CrB-type ZrPt, (131) slab by r2SCAN+rVV10 → γ_surf 2.22 J m-2
Ta4GaB (space group P4/mcc), (110) surface by DFT-r2SCAN → γ_surf 2.98 J m-2
orthorhombic Fe5Ga3 (space group Cmmm), (111) slab by DFT-r2SCAN → γ_surf 1.71 J m-2
orthorhombic SrGd2O4 (space group Pnma), (302) slab by DFT-r2SCAN → γ_surf 1.13 J m-2